Calculated properties

ScPt2In, (110) film, about 7 Å thick, with Sn for the outermost In / HSE12s+SOC / calculated VBM–CBM gap 0.00 eV
HfVO4, (001) film, about 10 Å thick ({110} on the underlying tetragonal axes) / mBEEF / calculated VBM–CBM gap 0.00 eV
Ac2SiBr2 (P-3m1), atomically thin sheet, 3 layers / N12 / calculated VBM–CBM gap 0.44 eV
CrAu8 (I4/mmm), (110) surface, 12.2 Å film / r2SCAN+rVV10 / calculated VBM–CBM gap 0.00 eV